Simulation summary

BEEF-vdW gives Bi2O2Se (I4/mmm) (remark: without LO-TO splitting) a top zone-centre optical mode of 410 1/cm.

r2SCAN predicts that BeCd2Se3 (P3m1) has a computed minimum direct band gap of 1.402 eV.